Computed values

When rhombohedral NbSeSH (R3m) (-4.5% [11-20] uniaxial strain, lateral dimensions fixed) is calculated with DFT (r2SCAN) (remark: doubtful), the mean electron mass is 0.61 m_e.
We ran r2SCAN+D3(BJ) on monoclinic ethanenitrile (C2H3N) (P21/c) (P = 3 GPa) and found that its mean electron mass is 1.49 m_e.